Task: estimate the r2SCAN result for the Ce_Be defect in wurtzite BeO (#186) (remark: the spin is unsure).
Answer: local magnetic moment on the Ce atom in charge state +1, within its PAW sphere 0.95 μB, local magnetic moment on the Ce atom in charge state 0, within its PAW sphere 1.51 μB, local magnetic moment on the Ce atom in charge state -1, within its PAW sphere 1.77 μB, local magnetic moment on the Ce atom in charge state -2, within its PAW sphere 1.42 μB and local magnetic moment on the Ce atom in charge state -3, within its PAW sphere 0.93 μB